cubic SiC2N4 [Pn-3m, no. 224], +1.2% (111) biaxial strain
functional: HSE06
computed minimum direct band gap: 5.582 eV
median optical excitation energy: 7.964 eV
strain energy E_s: 0.100 meV atom⁻¹
average in-plane normal stress (+ tensile, − compressive): -0.010 GPa

rhombohedral CsSrCaO6Br [R3, no. 146]
functional: LDA
remark: doubtful
reciprocal of the direction-averaged inverse hole effective mass: 3.545 m_e

InAl3AsSb3 [Pmm2]
functional: r²SCAN
E_f: -0.3 eV atom⁻¹

monoclinic Rb2InGaAs2O [Cm, no. 8], at 2 GPa
functional: DD-RSH-CAM
computed minimum direct band gap: 2.052 eV

Ti2Br5Cl [Amm2]
functional: HSE06+D3
cell parameter a: 5.921 Å
lattice constant b: 11.85 Å
c-axis lattice parameter: 6.670 Å
theoretical density: 3.765 g/cm3
average nearest-neighbor distance: 2.485 Å

FeSn2TaO8 [Immm]
functional: r²SCAN
remark: not the ground state; doubtful
reciprocal of the direction-averaged inverse hole effective mass: 2.214 m_e

Nb3Ru5Co4 [Pmmm]
functional: optB86b-vdW
atomic volume: 13 A^3/atom

monoclinic Hf2WAl2Ga [C2/m, no. 12], [001], [010] shear strain component = +4.5%
functional: HISS+SOC
average DOS within approximately ±0.2 eV of the Fermi level: 0.422 states/eV per atom
strain energy E_s: 11.56 meV atom⁻¹
σ_shear: 4.793 GPa

rhombohedral Sn2Ge2Si3 [R3m, no. 160], +0.8% (0001) biaxial strain
functional: r²SCAN
computed band gap: 0.0 eV

Ga2SeS [P21/m]
functional: r²SCAN
CBM effective mass: 0.19 m_e

trigonal Hf4Si2CO [P-3m1, no. 164]
functional: SevenNet-0 (machine-learned potential)
remark: doubtful: it relaxed to a cell whose proportions differ from the given one's by over 8%
atomic volume: 15 A^3/atom

rhombohedral In6GaSb7 [R3, no. 146]
functional: SevenNet-0+D3(BJ) (machine-learned potential)
remark: without LO-TO splitting
highest Γ-point phonon frequency: 178 cm⁻¹

monoclinic La3CuO6 [P2/m, no. 10]
functional: HSE06
computed minimum direct band gap: 2.440 eV

cubic UCu5 [F-43m, no. 216]
functional: PET-MAD-S 1.6 (machine-learned potential)
softest optical mode frequency at q = 0 (negative if unstable): 95.07 cm⁻¹

cubic LiMnAu2 [Fm-3m, no. 225], parallel spin alignment
functional: BEEF-vdW
atomic volume: 17 A^3/atom

MgCd3S3Se [Pmmm], +1.5% biaxial strain in the (100) plane
functional: HSE06
computed minimum direct band gap: 0.972 eV
strain energy E_s: 3.415 meV atom⁻¹
average in-plane normal stress (+ tensile, − compressive): 2.041 GPa